diamond cubic Si, substitutional boron paired with a silicon interstitial, charge 0, spin 1/2, about Cs symmetry, nucleus: Si with 4 Si at 2.32 to 2.35 Å, 6.67 Å from the atom with the most spin
functional: HSE06
remark: this charge is never the stable one; the isotropic part lacks core polarization
²⁹Si A-tensor principal component of least magnitude: -14.5 MHz
intermediate-magnitude principal value of the ²⁹Si hyperfine tensor: -15.5 MHz
largest-magnitude principal value of the ²⁹Si hyperfine tensor: -20.7 MHz